Crystal; Symmetry; Case; Method; Remark; Result
IrTiBr6; C2/c; -; PET-OMat-S+D3(BJ) (machine-learned potential); -; formation energy -1.01 eV per atom
NiMgO2; R-3m; -2.4% equibiaxial strain in (0001); rigid-ion Morse (force field); -; volume 9.1 Å³ per atom
VInTe4; P2/m; -; PBE+D3(BJ); -; "lattice constant a 6.028 Å; lattice constant b 3.656 Å; lattice constant c 7.433 Å; density 6.903 g/cm³; mean distance to the nearest neighbour 2.722 Å; β of the conventional cell 96.75 °"
MoHf2N3; Immm; -; PBE; -; "lattice constant a 3.150 Å; lattice constant b 4.478 Å; lattice constant c 9.536 Å; density 12.22 g/cm³; mean distance to the nearest neighbour 2.215 Å"
GeSi3; P3m1; -0.8% uniaxial strain along [0001]; GFN1-xTB (tight binding); -; theoretical band gap 0.37 eV
brucite-type H2CoO2; -; -1.6% equibiaxial strain in (0001); r2SCAN+rVV10; doubtful: the average over energy may be far from the value at the Fermi level itself, and can even change the other way; density of states within about 0.2 eV of the Fermi level 0.961 states/eV per atom
vacancy-ordered double perovskite rubidium hexabromostannate; -; -1.5% equibiaxial strain in (110); PBEsol; doubtful; static dielectric constant 8.7
AlAu; Fd-3m; -; LDA; -; lowest optical phonon at the zone centre (negative if imaginary) 81.49 cm⁻¹